lanthanum strontium aluminate (SrLaAlO4) (I4mm, tetragonal) was studied in r²SCAN, where its r2SCAN phonon thermal conductivity in the a direction at 300 K from Boltzmann transport theory equals 10.06 W/(m·K), its phonon thermal conductivity along b at 300 K from r²SCAN Boltzmann transport calculations equals 10.06 W/(m·K), its lattice thermal conductivity along the c axis at 300 K (BTE, r2SCAN) equals 8.19 W/(m·K), its Λ50 at 300 K (phonon BTE, r2SCAN) equals 53.9 nm, its average lattice thermal conductivity κL at 300 K without isotope scattering (Boltzmann transport equation, r2SCAN) equals 9.45 W/(m·K) and its r2SCAN BTE 4ph share of heat-carrying phonon scattering at T = 300 K equals 5.8 %. Measurements on SrLaAlO4 (I4/mmm) find a thermal conductivity of 6.1 W/(m K) (single crystal, Yb-doped laser crystal).
tungsten molybdenum sulfide (WMo3S8) (P63/mmc, hexagonal) was studied in r2SCAN+rVV10, where its r2SCAN phonon thermal conductivity in the a direction at 300 K from Boltzmann transport theory equals 63.59 W/(m·K), its phonon thermal conductivity along b at 300 K from r²SCAN Boltzmann transport calculations equals 63.59 W/(m·K), its lattice thermal conductivity along the c axis at 300 K (BTE, r2SCAN) equals 2.28 W/(m·K), its Λ50 at 300 K (phonon BTE, r2SCAN) equals 202.3 nm, its average lattice thermal conductivity κL at 300 K without isotope scattering (Boltzmann transport equation, r2SCAN) equals 46.97 W/(m·K) and its r2SCAN BTE 4ph share of heat-carrying phonon scattering at T = 300 K equals 1.4 %.
monoclinic dysprosium sesquioxide (C2/m, monoclinic) was studied in r²SCAN, where its r2SCAN phonon thermal conductivity in the a direction at 300 K from Boltzmann transport theory equals 3.71 W/(m·K), its phonon thermal conductivity along b at 300 K from r²SCAN Boltzmann transport calculations equals 4.64 W/(m·K), its lattice thermal conductivity along the c axis at 300 K (BTE, r2SCAN) equals 3.39 W/(m·K), its Λ50 at 300 K (phonon BTE, r2SCAN) equals 30.9 nm, its average lattice thermal conductivity κL at 300 K without isotope scattering (Boltzmann transport equation, r2SCAN) equals 3.92 W/(m·K) and its r2SCAN BTE 4ph share of heat-carrying phonon scattering at T = 300 K equals 11.3 %.
yttrium scandium nitride (Y5ScN6) (C2/m, monoclinic) was studied in r²SCAN, where its r2SCAN phonon thermal conductivity in the a direction at 300 K from Boltzmann transport theory equals 7.89 W/(m·K), its phonon thermal conductivity along b at 300 K from r²SCAN Boltzmann transport calculations equals 7.61 W/(m·K), its lattice thermal conductivity along the c axis at 300 K (BTE, r2SCAN) equals 7.65 W/(m·K), its Λ50 at 300 K (phonon BTE, r2SCAN) equals 34.9 nm, its average lattice thermal conductivity κL at 300 K without isotope scattering (Boltzmann transport equation, r2SCAN) equals 7.70 W/(m·K) and its r2SCAN BTE 4ph share of heat-carrying phonon scattering at T = 300 K equals 15.5 %.
Al4ZnON4 (Cmc21, orthorhombic) was studied in r²SCAN, where its r2SCAN phonon thermal conductivity in the a direction at 300 K from Boltzmann transport theory equals 57.12 W/(m·K), its phonon thermal conductivity along b at 300 K from r²SCAN Boltzmann transport calculations equals 23.33 W/(m·K), its lattice thermal conductivity along the c axis at 300 K (BTE, r2SCAN) equals 55.77 W/(m·K), its Λ50 at 300 K (phonon BTE, r2SCAN) equals 74.1 nm, its average lattice thermal conductivity κL at 300 K without isotope scattering (Boltzmann transport equation, r2SCAN) equals 47.09 W/(m·K) and its r2SCAN BTE 4ph share of heat-carrying phonon scattering at T = 300 K equals 4.0 %.
cesium lead germanide (Cs2PbGe) (I-42d, tetragonal) was studied in r²SCAN, where its r2SCAN phonon thermal conductivity in the a direction at 300 K from Boltzmann transport theory equals 0.20 W/(m·K), its phonon thermal conductivity along b at 300 K from r²SCAN Boltzmann transport calculations equals 0.20 W/(m·K), its lattice thermal conductivity along the c axis at 300 K (BTE, r2SCAN) equals 0.18 W/(m·K), its Λ50 at 300 K (phonon BTE, r2SCAN) equals 13.3 nm, its average lattice thermal conductivity κL at 300 K without isotope scattering (Boltzmann transport equation, r2SCAN) equals 0.19 W/(m·K) and its r2SCAN BTE 4ph share of heat-carrying phonon scattering at T = 300 K equals 10.0 %.
Within r²SCAN, lanthanum gold bismuth antimonide (La3Au3BiSb3) (C2, monoclinic) is found to have a r2SCAN phonon thermal conductivity in the a direction at 300 K from Boltzmann transport theory of 1.50 W/(m·K), a phonon thermal conductivity along b at 300 K from r²SCAN Boltzmann transport calculations of 1.48 W/(m·K), a lattice thermal conductivity along the c axis at 300 K (BTE, r2SCAN) of 1.48 W/(m·K), a Λ50 at 300 K (phonon BTE, r2SCAN) of 58.0 nm, an average lattice thermal conductivity κL at 300 K without isotope scattering (Boltzmann transport equation, r2SCAN) of 1.49 W/(m·K) and a r2SCAN BTE 4ph share of heat-carrying phonon scattering at T = 300 K of 5.3 %.
SrCa2Co3N3 (P42/mmc) was studied in r²SCAN (remark: without scattering by spins), where its r2SCAN phonon thermal conductivity in the a direction at 300 K from Boltzmann transport theory equals 24.41 W/(m·K), its phonon thermal conductivity along b at 300 K from r²SCAN Boltzmann transport calculations equals 24.41 W/(m·K), its lattice thermal conductivity along the c axis at 300 K (BTE, r2SCAN) equals 4.58 W/(m·K), its average lattice thermal conductivity κL at 300 K without isotope scattering (Boltzmann transport equation, r2SCAN) equals 18.04 W/(m·K) and its κL along the highest-κ direction at 300 K (r2SCAN, BTE) equals 24.41 W/(m·K).